Simulation summary

[r2SCAN+D3] Ca4SbI5 in Cmmm, orthorhombic: formation enthalpy = -1.7 eV/atom
[r2SCAN] cubic double perovskite strontium aluminum tantalate: reaction energy for O2 evolution = 10.48 eV per molecule, mass of O2 liberated in step 1 per unit mass of starting material = 10.9 %
[r2SCAN+D4] Cd(OH)2·H2O in Cm, monoclinic: energy relative to the most stable decomposition products = 31 meV/atom
[r2SCAN] Cu6S5 in P-3m1: volume = 16 A^3/atom
[r2SCAN] Sc2Ir3Si2 in Pbam: magnetic moment = 0.0 μ_B/atom
[PBE] LuAl2B6 in Pmma, orthorhombic: formation enthalpy = -0.3 eV/atom
[r2SCAN+D4] (C2H3N3)2(I2) in P-1: density = 2.62 g/cc
[r2SCAN] Hf2IrCu in Fm-3m: formation enthalpy = -0.6 eV/atom
[r2SCAN] VFe2B2 in Pmmn, orthorhombic: formation enthalpy = -0.5 eV/atom
[r2SCAN+rVV10] Rb2NiBr6 in P2/m, monoclinic: formation enthalpy = -1.1 eV/atom
[r2SCAN] SrPd5H6 in P3m1, trigonal: density = 7.70 g/cc, energy relative to the most stable decomposition products = 30 meV/atom, crystal binding energy relative to isolated atoms = 3.29 eV/atom, electronic density of states at the Fermi level N(E_F) = 0.22 per eV per atom
[r2SCAN] Na4FeO4 in I-4 (remark: the magnetic order is undecided): magnetic moment = 0.0 μ_B/atom